Within SOGGA, Ge substituting for As (site 1 of 3) in Al5As3Sb2 [R3m] (1 in 21) (remark: doubtful: it includes the strain energy of another functional's geometry) is found to have an energy of substitution of 1.11 eV.

the Ba<sub>3</sub>Mg<sub>4</sub>La(110) surface [P4/mmm, tetragonal] (14.6 Å film) was studied in PBEsol, where its surface formation energy equals 0.55 J m-2.

Within LDA, a (0001) surface slab of Rh<sub>2</sub>Ni<sub>3</sub> (about 10 Å thick ({111} on the underlying cubic axes)) (remark: doubtful) is found to have a work function φ of 5.42 eV.

A Se dopant on a Bi site (Se<sub>Bi</sub>) in hexagonal K<sub>3</sub>Bi [P6<sub>3</sub>/mmc, hexagonal] (1 in 6) was studied in HSE06 (remark: doubtful), where its total spin magnetic moment of the cell equals 0.995 μB.

HgGaTeI [P3m1] was studied in optB86b-vdW, where its atomic volume equals 33.4 Å³ per atom.

A neutral Al vacancy defect (Vac<sub>Al</sub>) in Zr<sub>4</sub>AlGe<sub>7</sub> [C2, monoclinic] (48-atom cell) was studied in HSE12s, where its average DOS within approximately ±0.4 eV of the Fermi level equals 0.246 states/eV per atom.

Within OFR2, an I dopant on a Se site (I<sub>Se</sub>) in CaLa<sub>2</sub>Se<sub>4</sub> [I-42d, tetragonal] (1 in 16) (remark: doubtful: it includes the strain energy of another functional's geometry) is found to have an energy of substitution of 1.70 eV.

A Mg dopant on a Pt site (Mg<sub>Pt</sub>) in PtTe [R-3m, rhombohedral] (12.5% Mg) was studied in r2SCAN+SOC, where its average DOS within approximately ±0.4 eV of the Fermi level equals 0.476 states/eV per atom.